Simulation summary

[LAK on r²SCAN geometries] low-density amorphous InGaZnO4 (5.53 g/cm³), O atom (bonded to 2 In and 1 Ga at 1.88 to 2.22 Å), melt-quench model no. 2, without defects (remark: such values missed their lab check; a learned potential made the glass): ¹⁷O quadrupolar coupling constant C_Q = -3.55 MHz